Calculated properties

DFT (r2SCAN) run on V4ZnAlN2 (P-6m2) (remark: metallic, and in good metals electrons carry most of the heat) finished: electronic thermal conductivity by Wiedemann Franz at 300 K = 21 W/(m K), bulk over shear modulus = 1.36, longitudinal sound speed = 7.67 km/s, transverse sound speed = 4.67 km/s, mean sound speed = 5.16 km/s, Debye temperature = 677 K, minimum lattice thermal conductivity = 1.8 W/(m K)